DFT results

## copper (Cu) in Fm-3m, cubic, aluminum as a solute on the (111) face, unreconstructed, with the B step (close-packed, with a triangular microfacet), on the vicinal (332) surface with terraces 11.7 Å wide, one Al per 7.6 Å of step, with Al in place of a top-layer Cu atom in the terrace's middle
DFT (PBEsol) results
z − z(unrelaxed terrace): 0.11 Å
minimum Al-Cu distance: 2.51 Å